Task: estimate the r2SCAN meta-GGA result for B2 InNi.
Answer: volume 15.2 Å³/atom

Q: What does r2SCAN meta-GGA give for C5Ni2Tm4 (Pmm2, no. 25)?
A: The volume is 13.4 Å³/atom.